Simulation summary

Hf3Ta4C7 [Cm], N substituting for C (site 6 of 7), 1 in 21; r²SCAN+SOC; density of states within about 0.4 eV of the Fermi level 0.256 states/eV per atom
Hf2ZrSiC4 [P3m1, #156]; HSE; lattice constant a 3.507 Å; lattice constant c 10.95 Å; density 7.464 g/cm³; mean distance to the nearest neighbour 2.052 Å; shortest distance between two atoms 1.824 Å
WAl intermetallic [P4/nmm, #129]; GGA-PBEsol; density of states within about 0.2 eV of the Fermi level 0.465 states/eV per atom; mean Fermi velocity 4.341 10⁵ m/s
iridium platinum telluride (IrPtTe6) [R-3, #148], (11-20) surface, 13.1 Å film; PET-OMat-S (machine-learned potential); surface energy 0.42 J/m2
In2GaSe2S [P3m1, #156], neutral sulfur-on-gallium antisite defect (S_Ga) (site 1 of 2), 36-atom cell, from the pure elements; MACE-MPA-0+D3(BJ) (machine-learned potential); formation energy 1.98 eV
NbMo3 intermetallic [Immm, #71]; GGA-PBEsol; density of states within about 0.4 eV of the Fermi level 0.523 states/eV per atom; shear modulus (Hill average) 111.8 GPa; Young's modulus (Hill average) 292.9 GPa; Poisson's ratio (Hill average) 0.310; longitudinal speed of sound in a polycrystal 6.367 km/s; transverse speed of sound in a polycrystal 3.341 km/s
CuInTe2 [I-42d], Ga substituting for Cu, 1 in 8; HSE (remark: doubtful); net spin moment of the cell 0.000 μB
ordered Hf0.75Zr0.25Se3 [Cm, #8]; r²SCAN+rVV10; formation energy -1.19 eV/atom
SrLaAgSTe2 [Cmcm, #63]; HSE; calculated widest gap near the Fermi level 1.596 eV; calculated gap between filled and empty levels 1.596 eV
PdF3 [P321], (10-10) surface, 10.9 Å film; GGA-PBEsol; surface energy 0.34 J/m2
Zr3In2Ga intermetallic [P4/mmm, #123]; PET-OMAD-S (machine-learned potential); shear modulus (Hill average) 48.06 GPa; Young's modulus (Hill average) 124.5 GPa; elastic constant C11 163.4 GPa; elastic constant C12 63.80 GPa; elastic constant C13 77.29 GPa; elastic constant C33 151.6 GPa
stannite Cu2ZnGeS4 [I-42m], Sn substituting for Zn, 1 in 4; GGA-PBEsol; substitution energy 1.88 eV
bixbyite yttrium sesquioxide, niobium on the yttrium site (Nb_Y) (site 1 of 2), 1 in 16; GGA-PBEsol; net spin moment of the cell 2 μB; largest spin moment on one atom 1.031 μB
TaNb6In intermetallic [Pm-3, #200], neutral nitrogen interstitial (N_i), 32-atom cell; HSE; density of states within about 0.4 eV of the Fermi level 0.651 states/eV per atom
PdNiGe [P31m]; r²SCAN; lattice constant a 6.223 Å; lattice constant c 3.588 Å
ordered PbSe0.5Te0.5(010) surface [C2/m, #12], 4.4 Å film; r²SCAN; surface energy 0.21 J/m2
GeAs2, neutral Ge-on-As antisite (site 4 of 4) in a sheet, 48-atom cell; r²SCAN+D3(BJ)-ATM; ionization energy 5.18 eV
TiAu2 [I4/mmm]; BLYP; density of states within about 0.4 eV of the Fermi level 0.689 states/eV per atom; spin polarisation near the Fermi level 30.40 %; largest spin moment on one atom 0.381 μB
ordered ZnS0.125Se0.125Te0.75 [Pmm2, #25], neutral interstitial tellurium (Te_i), 32-atom cell; GGA-PBEsol; calculated widest gap near the Fermi level 1.274 eV; calculated gap between filled and empty levels 1.274 eV
yttrium gold aluminum silicide (YAu2Al4Si) [P4/nmm, #129], indium on the gold site (In_Au) (5-fold site), 1 in 8; r²SCAN-L (remark: doubtful: it includes the strain energy of another functional's geometry); substitution energy 2.37 eV
palladium gallium germanide (Pd8GaGe2) [Immm, #71]; GGA-PBEsol; density of states within about 0.4 eV of the Fermi level 0.361 states/eV per atom; shear modulus (Hill average) 56.80 GPa; Young's modulus (Hill average) 154.2 GPa; Poisson's ratio (Hill average) 0.357
Ti6In2N [P4/mmm]; GGA-PBEsol; density of states within about 0.4 eV of the Fermi level 1.147 states/eV per atom; shear modulus (Hill average) 58.02 GPa; Young's modulus (Hill average) 152.7 GPa; elastic constant C11 205.2 GPa; elastic constant C12 121.6 GPa; elastic constant C13 109.7 GPa
zirconium tungsten germanide (ZrWGe) [Pnma, #62], neutral germanium vacancy defect (Vac_Ge), 24-atom cell, from the pure elements; rev-vdW-DF2; formation energy 3.34 eV
barium iron oxide (Ba3FeO4) [R-3c, #167]; HSE; calculated widest gap near the Fermi level 3.195 eV; calculated gap between filled and empty levels 3.195 eV; largest spin moment on one atom 3.339 μB
La2PtCu3Al4 intermetallic [P-4m2, #115], cadmium on the aluminum site (Cd_Al) (site 2 of 3), 1 in 16; r²SCAN+SOC; density of states within about 0.4 eV of the Fermi level 0.610 states/eV per atom
Mg2ScPd3 [P4/mmm]; HSE; density of states within about 0.4 eV of the Fermi level 0.379 states/eV per atom
TaRhCoZn [F-43m], (110) surface, 8.5 Å film; HSE; net magnetic moment 0.23 μB/atom
ordered Sn0.5Ge0.5Si2N4 [Pm, #6]; GGA-PBEsol; volume 11.6 Å³/atom
scandium cobalt sulfide (Sc7Co2S2) [Imm2, #44]; DFT-LDA (remark: doubtful: it includes the strain energy of another functional's geometry); formation energy -0.96 eV/atom
magnesium zinc oxide (Mg2Zn5O7) [C2/m, #12], cadmium on the zinc site (Cd_Zn) (site 1 of 3), 1 in 15; vdW-DF2 (remark: doubtful: it includes the strain energy of another functional's geometry); substitution energy 1.13 eV
strontium gold phosphide (SrAuP) [P-6m2, #187], (11-20) surface, 8.6 Å film; r²SCAN; electron affinity 3.08 eV
TiCu6GeSe8 [I-4m2, #119], neutral copper-on-selenium antisite defect (Cu_Se) (next to 3 Cu and 1 Ge), 32-atom cell, from the pure elements; GGA-PBEsol; formation energy 2.34 eV